Computed values

* MgCrV(PO4)2F2 (P-1): r²SCAN+U mean atomic volume 12 Å^3/atom
* Zr2OS3 (P21/m): r²SCAN+rVV10 mean atomic volume 20 Å^3/atom